## MoVSTe3 in P3m1, neutral Te-site vacancy (site 2 of 3), 24-atom cell
rVV10 results
total magnetic moment per cell: 0.040 μ_B
maximum atom-resolved spin moment: 0.014 μ_B

## Li9Al4 in P-1
GGA-PBEsol results
computed energy gap: 0.0 eV